* CaNiCu [Imma]: DFT-r2SCAN electron-phonon coupling constant λ 0.166, electrons' mean free path at 300 K 13.58 nm
* NbTiGeSi3 [C2], on the lattice of HfTiGeSi3: DFT-PBEsol electron-phonon coupling constant λ 0.207, electrons' mean free path at 300 K 16.52 nm
* RuTa3 [Immm, No. 71]: DFT-PBEsol electron-phonon coupling constant λ 0.368, electrons' mean free path at 300 K 10.21 nm
* CoCuIn3 [P3m1, No. 156], +3% equibiaxial strain in (11-20): DFT-PBEsol electron-phonon coupling constant λ 0.179, electrons' mean free path at 300 K 13.70 nm